hexagonal cobalt gallium germanide Co3GaGe2 (space group P6/mmm, hexagonal), neutral O interstitial (O_i), 36-atom supercell, elemental reference states / r2SCAN (remark: doubtful) / E_form: -0.1 eV
tetragonal W-Pt-Cu compound W4Pt5Cu (space group P4/mmm, tetragonal), (101) surface plane, 10.8 Å thick / r2SCAN / E_vac − EF: 4.8 eV
tetragonal Fe-Ir-Co compound Fe2IrCo5 (space group I4/mmm, tetragonal), neutral Co on the Fe site (Co_Fe), cell size N_atoms = 32 / r2SCAN / density of states within about 0.4 eV of the Fermi energy: 0.712 states/eV per atom / spin polarization around the Fermi energy: -64.29 % / total spin moment ms of the cell: 63.91 Bohr magnetons / largest local spin magnetic moment μ_spin: 3.014 Bohr magnetons
tetragonal tantalum cobalt phosphide Ta4CoP (space group P4/mcc, tetragonal), As substituting for P (As_P), 1-in-4 replacement / r2SCAN+rVV10 / substitution energy E_sub: 1.1 eV